Crystal & Symmetry & Theory & Magnetic moment [μB per atom] \\
\hline
LaCsTe$_{2}$ & R$\bar{3}$m & r²SCAN+rVV10 & 0.00 \\